With r²SCAN+rVV10, we obtain for Hg3SO4 (P21/m) a formation energy from the elements of -0.9 eV per atom.
Calculations on Ca2Pb (P63/mmc) with DFT (r2SCAN) yield a formation energy from the elements of -0.7 eV per atom. Measurements on Ca2Pb (Pnma) find a formation enthalpy of -215.6 kJ/mol.
Calculations on Ag2CuTaTe4 (P-42m) with r²SCAN+rVV10 yield a formation energy from the elements of -0.2 eV per atom.
Calculations on Ti2Rh (I4/mmm) with r²SCAN+rVV10 yield a formation energy from the elements of -0.7 eV per atom.
Calculations on ScMgRhPt (P4/nmm) with DFT (r2SCAN) yield a formation energy from the elements of -1.0 eV per atom.
With DFT (r2SCAN), we obtain for Nd2ReOs3B4 (C2) a formation energy from the elements of -0.4 eV per atom.
Calculations on HfTaH4 (I41/amd) with DFT (r2SCAN) yield a formation energy from the elements of -0.3 eV per atom.
With r²SCAN+rVV10, we obtain for SrGeF4 (P4/nmm) a formation energy from the elements of -3.2 eV per atom.
Calculations on spinel ZnGa2O4 (Fd-3m) with hybrid DFT (HSE06) yield a formation energy from the elements of -1.9 eV per atom.
With r²SCAN+rVV10, we obtain for LaAsS (Pnma) a formation energy from the elements of -1.9 eV per atom.
With r²SCAN+rVV10, we obtain for K3RhH4F10 (P-1) a formation energy from the elements of -2.2 eV per atom.
Calculations on Na2InPb (P4/mmm) with r²SCAN+rVV10 yield a formation energy from the elements of -0.2 eV per atom.
Calculations on Cs3Na2LiSb2 (P63/mmc) with DFT (r2SCAN) yield a formation energy from the elements of -0.6 eV per atom.
With r²SCAN+rVV10, we obtain for Li3AcBi2 (P-3m1) a formation energy from the elements of -0.9 eV per atom.
Calculations on RbOs2O8Br (P63/mmc) with r²SCAN+rVV10 yield a formation energy from the elements of -1.1 eV per atom.
With r²SCAN+D4, we obtain for WMo3Se2S6 (P-6m2) a formation energy from the elements of -0.9 eV per atom.
Calculations on LiPd5Bi3 (P63/mcm) with r²SCAN+rVV10 yield a formation energy from the elements of -0.3 eV per atom.
With vdW-DF3-opt2, we obtain for CaGaCl3 (R-3) a formation energy from the elements of -1.9 eV per atom.
With DFT (r2SCAN), we obtain for Zr3MoC4 (C2/m) a formation energy from the elements of -0.7 eV per atom.
Calculations on Ir2GeSi (P21/c) with DFT-PBEsol yield a formation energy from the elements of -0.5 eV per atom.
With r²SCAN+rVV10, we obtain for rocksalt ThGe a formation energy from the elements of -0.9 eV per atom.
With DFT (r2SCAN), we obtain for AgInSiS4 (I-4) a formation energy from the elements of -0.7 eV per atom.
With DFT (r2SCAN), we obtain for SrCa2C3S (P21/m) (spin-unpolarized) a formation energy from the elements of -0.8 eV per atom.
With DFT (r2SCAN), we obtain for CaIr3B2 (P6/mmm) a formation energy from the elements of -0.7 eV per atom.
Calculations on Ba2PdTe4 (Immm) with r²SCAN+rVV10 yield a formation energy from the elements of -1.3 eV per atom.
With DFT (r2SCAN), we obtain for Sr2Pt3O8 (C2/m) a formation energy from the elements of -1.5 eV per atom.
With DFT-PBEsol, we obtain for Sc2TaAlC2 (P63/mmc) a formation energy from the elements of -0.7 eV per atom.
Calculations on ThTe2Br2 (P-1) with r²SCAN+D4 yield a formation energy from the elements of -1.4 eV per atom.
With DFT (r2SCAN), we obtain for LiAuBi (F-43m) a formation energy from the elements of -0.4 eV per atom.
Calculations on NaGe (Cmcm) with DFT (r2SCAN) yield a formation energy from the elements of -0.2 eV per atom.
With DFT (r2SCAN), we obtain for Cu3GaS4 (I-42m) a formation energy from the elements of -0.5 eV per atom.
With DFT (r2SCAN), we obtain for ZrSn2S6 (P21/m) a formation energy from the elements of -0.9 eV per atom.